Simulation summary

Calculations on the point defect Sb(Hf) in HfZrO4 (Pc, #7) (N↑ − N↓ equivalent to 0 μB at q = +1 and 1 μB at q = 0) with r2SCAN (remark: one charge is never the lowest (negative U); the host also self-traps holes; such energies were too low in their lab check) yield a vertical emission energy for recombination of a valence band hole with the defect in charge state 0 of 1.45 eV and a vertical optical transition energy for hole ionization at q = +1 of 4.08 eV. Calculations on the point defect V(Ti) in antiferrodistortive SrTiO3 (total magnetic moment 0 μB for q = 0 and 1 μB for q = -1, metastable configuration at q = 0) with r2SCAN (remark: a lower electronic state was found; one charge is never the lowest (negative U); one charge would lose its carrier to a band; depends on the cell's size; may include a distortion of the host itself; such energies were too low in their lab check) yield a vertical emission energy for radiative electron capture at charge state 0 of 2.12 eV and a vertical optical transition energy for hole ionization at q = 0 of 0.18 eV. Calculations on the point defect C(O) in alpha-Al2O3 (N↑ − N↓ equivalent to 2 μB at q = 0 and 1 μB at q = -1) with HISS (remark: such values missed their lab check) yield a vertical emission energy for radiative electron capture at charge state 0 of 3.46 eV, a vertical absorption energy for exciting an electron from the defect at charge -1 to the conduction band of 6.55 eV, a vertical emission energy for recombination of a valence band hole with the defect in charge state -1 of 2.90 eV and a vertical optical transition energy for hole ionization at q = 0 of 5.98 eV. Calculations on Al on Si's site next to interstitial F in 4H-SiC (P63mc) (on the hexagonal site of Si, net spin 1 μB at charge -1 and 0 μB at charge -2) with HSE06 (remark: one charge is never the lowest (negative U); the pair isn't bound at some charges; such energies were too low in their lab check) yield a vertical emission energy for radiative electron capture at charge state -1 of 0.94 eV and a vertical optical transition energy for hole ionization at q = -1 of 2.20 eV. Calculations on V(Ga)–F(i) in GaN (N↑ − N↓ equivalent to 1 μB at q = -1 and 0 μB at q = -2) with HSE06 (remark: such energies were too low in their lab check) yield a vertical emission energy for radiative electron capture at charge state -1 of 0.58 eV, a vertical absorption energy for exciting an electron from the defect at charge -2 to the conduction band of 1.83 eV, a vertical emission energy for recombination of a valence band hole with the defect in charge state -2 of 1.39 eV and a vertical optical transition energy for hole ionization at q = -1 of 2.63 eV. With HISS, we obtain for Pt on Si's site next to Sb on Si's site in diamond cubic Si (Fd-3m) (net spin 1 μB at charge 0 and 0 μB at charge -1) (remark: the spin is unsure; such values missed their lab check) a vertical emission energy for radiative electron capture at charge state 0 of 0.11 eV, a vertical absorption energy for exciting an electron from the defect at charge -1 to the conduction band of 0.52 eV, a vertical emission energy for recombination of a valence band hole with the defect in charge state -1 of 0.90 eV and a vertical optical transition energy for hole ionization at q = 0 of 1.31 eV. With HSE06, we obtain for Mg on In's site next to a vacancy of In in bixbyite In2O3 (Ia-3) (on the In site with 6 O neighbours at a mean 2.18 Å and the In site with 6 O neighbours at a mean 2.19 Å, net spin 3 μB at charge +1 and 2 μB at charge 0) (remark: the same atoms are lower as another defect; such energies were too low in their lab check) a vertical emission energy for radiative electron capture at charge state +1 of 0.79 eV and a vertical absorption energy for exciting an electron from the defect at charge 0 to the conduction band of 2.59 eV. Calculations on Sr on Hf's site next to a vacancy of O in monoclinic HfO2 (P21/c) (on the O site with 3 Hf neighbours at a mean 2.08 Å, net spin 0 μB at charge +2 and 1 μB at charge +1, in a metastable form at charge +2) with r2SCAN (remark: may be a broken-symmetry spin state; one charge is never the lowest (negative U); one charge would lose its carrier to a band; such energies were too low in their lab check) yield a vertical emission energy for radiative electron capture at charge state +2 of 4.37 eV. Calculations on Nb on Cd's site in zinc-blende CdTe (F-43m) (net spin 1 μB at charge +2 and 2 μB at charge +1) with HSE06 (remark: such energies were too low in their lab check) yield a vertical emission energy for radiative electron capture at charge state +2 of 1.13 eV and a vertical optical transition energy for hole ionization at q = +2 of 0.38 eV. Calculations on Ni on Zn's site in ZnTe (F-43m) (net spin 2 μB at charge 0 and 1 μB at charge -1) with DD-r²SCAN (remark: such values missed their lab check) yield a vertical emission energy for radiative electron capture at charge state 0 of 1.07 eV, a vertical absorption energy for exciting an electron from the defect at charge -1 to the conduction band of 1.40 eV, a vertical emission energy for recombination of a valence band hole with the defect in charge state -1 of 1.09 eV and a vertical optical transition energy for hole ionization at q = 0 of 1.42 eV. Calculations on Y-site vanadium in cubic Y2O3 (Y sublattice position coordinated by 6 O atoms, mean separation 2.28 Å, total spin magnetization 1 μB (charge state +3), 0 μB (charge state +2)) with HISS (remark: such values missed their lab check) yield a vertical emission energy for radiative electron capture at charge state +3 of 4.13 eV. With r2SCAN, we obtain for Zr(Ga)–V(Ga) in monoclinic Ga2O3 (Ga sites: CN = 4 to O, d_avg = 1.84 Å, and CN = 4 to O, d_avg = 1.84 Å, M = 2 μB (q = 0), 1 μB (q = -1)) (remark: it has rearranged away from the named sites; one charge is never the lowest (negative U); such energies were too low in their lab check) a vertical emission energy for radiative electron capture at charge state 0 of 1.17 eV.